Calculated properties

| Crystal | System | Theory | Remark | Result |
|---|---|---|---|---|
| bare tungsten(110) | reaction Hf(NMe2)4 → C8H23HfN4* + H* (by C-H scission; Hf(NMe2)4 = tetrakis(dimethylamido)hafnium) at a full inhibitor layer of benzaldehyde (bound by benzaldehyde → C7H5O* + ½ H2; 2.0 per nm²), less one molecule per cell,, simulation cell cross-section 1.48 nm² | r2SCAN+rVV10 | - | transition-state C–H distance (reacting atoms) 1.51 Å; transition-state H–W distance (reacting atoms) 1.81 Å; transition-state C–W distance (reacting atoms) 2.46 Å |
| bare ruthenium(0001) | reaction Hf(OiPr)4 → C12H27HfO4* + H* (by C-H scission; Hf(OiPr)4 = tetraisopropoxohafnium) at a full inhibitor layer of (dimethylamino)trimethylsilane (bound by SiMe3(NMe2) → SiC5H14N* + ½ H2; 1.9 per nm²), less one molecule per cell,, simulation cell cross-section 1.57 nm² | r2SCAN+rVV10 | - | transition-state C–H distance (reacting atoms) 1.56 Å; transition-state H–Ru distance (reacting atoms) 1.69 Å; transition-state C–Ru distance (reacting atoms) 2.43 Å |
| bare Cu(111) | reaction Ru(EtCp)2 → C14H17Ru* + H* (by C-H scission; Ru(EtCp)2 = bis(ethylcyclopentadienyl)ruthenium) at a full inhibitor layer of hexanethiol (bound by HexSH → C6H13S* + ½ H2; 6.1 per nm²), less one molecule per cell,, 1.48 nm² cell | r2SCAN+rVV10 | an unconfirmed saddle; the inhibitors move aside, over an unknown barrier | transition-state C–H distance (reacting atoms) 1.83 Å; transition-state H–Cu distance (reacting atoms) 1.61 Å; transition-state C–Cu distance (reacting atoms) 2.20 Å |